Q: What does r²SCAN+rVV10 give for C10H5FN2 (space group P-1, no. 2)?
A: The average Bader charge of C is 0.26 e, the average Bader charge of H is 0.12 e, the average Bader charge of N is -1.26 e and the average Bader charge of F is -0.68 e.

Q: What does r²SCAN give for Ga5CuRu4 (space group P4/mmm, no. 123)?
A: The minimum Ru–Ga interatomic distance is 2.53 Å and the minimum Cu–Ga interatomic distance is 2.60 Å.

Task: estimate the r²SCAN+rVV10 result for LaNpCl6 (space group P-6).
Answer: formation energy -2.7 eV/atom

Q: What does r²SCAN+rVV10 give for K4HCl3 (space group Cmmm, no. 65)?
A: The formation energy is -1.8 eV/atom.

Task: estimate the r²SCAN shifted to the HSE06 gap + SOC result for Al2YbS4 (space group Cccm, no. 66).
Answer: refractive index along the a axis at 589 nm 2.24, real part of the refractive index for E ∥ b at 589 nm 2.22 and index of refraction for c-polarized light (589 nm) 2.21

Task: estimate the r²SCAN+rVV10 shifted to the HSE06 gap result for Na2CsI3 (space group Immm, no. 71).
Answer: absorption threshold for vertical transitions at α = 1 μm⁻¹ 4.72 eV, computed absorption threshold measured from the band-gap energy 0.12 eV, absorption threshold for vertical transitions at α = 10 μm⁻¹ 5.40 eV, α_direct at λ = 589 nm 0.00 per μm and photovoltaic efficiency limit of a 0.5 μm film from direct optical transitions 0.0 %

Q: What does r²SCAN+rVV10 give for Mn2ZnO8 (space group P-3, no. 147)?
A: The n-type DOS effective mass is 3.1 mₑ, the effective density of states at the conduction band edge at 300 K is 1.4e+20 cm⁻³, the E_CB2 − E_CB1 is 0.35 eV, the hole effective mass mp* is 3.8 mₑ, the mdh* is 16 mₑ and the valence band effective density of states Nv at 300 K is 1.5e+21 cm⁻³.

Task: estimate the HSE result for CaBa2Te3 (space group P-3m1, no. 164).
Answer: computed Eg 2.2 eV

Q: What does r²SCAN give for Al3FeY2 (space group P63/mmc, no. 194)?
A: The Al NQCC (absolute value) is 6.09 MHz and the highest-frequency Al NQR line is 1.72 MHz.

Task: estimate the r²SCAN+U result for FeSrF5 (space group Immm, no. 71).
Answer: average Bader charge of Sr 1.75 e, average Bader charge of Fe 2.16 e and average Bader charge of F -0.78 e

Q: What does HSE give for PaOBr2 (space group R3m, no. 160)?
A: The computed Eg is 1.9 eV.

Task: estimate the r²SCAN+U result for CrMgAgCl6 (space group P-31c, no. 163).
Answer: average Bader charge of Ag 0.69 e, average Bader charge of Mg 1.74 e, average Bader charge of Cr 1.66 e and average Bader charge of Cl -0.68 e

Q: What does r²SCAN give for Mg8Pt2Cu (space group Immm)?
A: The interband imaginary permittivity ε″ at 0.5 eV is 114, the interband imaginary permittivity ε″ at 0.75 eV is 74, the interband imaginary permittivity ε″ at 1 eV is 38, the interband imaginary permittivity ε″ at 1.25 eV is 23, the interband imaginary permittivity ε″ at 1.5 eV is 15 and the interband imaginary permittivity ε″ at 2 eV is 11.

Q: What does r²SCAN give for Ca2Pt8Si (space group Amm2)?
A: The average QTAIM atomic volume of Ca is 13.0 Å3, the average QTAIM atomic volume of Pt is 20.7 Å3 and the average QTAIM atomic volume of Si is 8.3 Å3.

Task: estimate the r²SCAN result for Ti3NbCo (space group C2/m).
Answer: n(Ti 3d) per atom summed over filled states 2.9, centre of gravity of the occupied Ti 3d states with respect to the Fermi energy -1.60 eV, n(Nb 4d) per atom summed over filled states 4.5, centre of gravity of the occupied Nb 4d states with respect to the Fermi energy -1.78 eV, n(Co 3d) per atom summed over filled states 7.8 and centre of gravity of the occupied Co 3d states with respect to the Fermi energy -2.47 eV

Q: What does r²SCAN give for ZnIr5V4 (space group P4/mmm, no. 123)?
A: The computed band gap including spin-orbit coupling is 0.00 eV.

Task: estimate the r²SCAN+rVV10 result for C8H5NOS2 (space group Pna21, no. 33).
Answer: volume per atom 11 Å3/atom

Task: estimate the r²SCAN+rVV10 result for C4H12F2Ga2N2O8P2 (space group P-1, no. 2).
Answer: minimum N–H interatomic distance 1.03 Å, minimum H–C interatomic distance 1.09 Å, minimum P–O interatomic distance 1.52 Å and minimum Ga–F interatomic distance 1.81 Å

Task: estimate the r²SCAN + SOC result for K6OCl4 (space group R-3c, no. 167).
Answer: spin splitting ΔEVB 0.00 meV, spin-splitting coefficient αVB 0.00 eV Å, CB spin splitting 0.00 meV and spin-splitting strength α in the conduction band 0.00 eV Å

Q: What does r²SCAN give for Gd3Si2S8Br (space group C2/c)?
A: The effective hole mass along a direction 3° from the a axis is 0.97 mₑ, the effective mass of holes in the b direction is 3.6 mₑ and the effective mass of holes at 3° to the ab-plane normal is 20 mₑ.

Q: What does r²SCAN give for Sn2Rh4Mn (space group R-3m, no. 166)?
A: The highest spin moment in any atom-centred sphere is 3.93 Bohr magnetons.

Task: estimate the r²SCAN result for GaPtLa (space group P-6m2, no. 187).
Answer: n(La 5d) per atom summed over filled states 2.0, centre of gravity of the occupied La 5d states with respect to the Fermi energy -2.72 eV, n(La 4f) per atom summed over filled states 0.2, centre of gravity of the occupied La 4f states with respect to the Fermi energy -1.88 eV, n(Pt 5d) per atom summed over filled states 9.0 and centre of gravity of the occupied Pt 5d states with respect to the Fermi energy -3.35 eV

Task: estimate the r²SCAN result for Ir5VSc2B2 (space group P4/mbm, no. 127).
Answer: n(B 2p) per atom summed over filled states 2.6 and centre of gravity of the occupied B 2p states with respect to the Fermi energy -5.63 eV

Q: What does r²SCAN+U give for NiCu2Rb3F9 (space group P-3m1, no. 164)?
A: The formation energy is -2.4 eV/atom.